{"compound": "GaNO4", "space_group": "I-4", "system": "Sn substituting for Ga, 1 in 4", "method": "PBE+D3(BJ)", "remark": "doubtful: it includes the strain energy of another functional's geometry", "substitution energy [eV]": 1.96}
{"compound": "ClHOTi", "space_group": "No. 25", "system": "S_Cl defect, doped with 25% sulfur", "method": "r2SCAN meta-GGA", "density of states within about 0.4 eV of the Fermi level [states/eV per atom]": 0.245, "spin polarisation near the Fermi level [%]": 54.09, "net spin moment of the cell [μB]": 6.394, "largest spin moment on one atom [μB]": 1.495}
{"compound": "V2MnFe", "space_group": "P4/mmm", "system": "neutral Fe-on-V antisite, 32-atom cell, from the pure elements", "method": "DFT (PBEsol)", "formation energy [eV]": 0.45}
{"compound": "AuGaLi(110) slab", "space_group": "No. 216", "system": "19.1 Å thick film", "method": "RPBE+D3", "computed band gap [eV]": 0.00}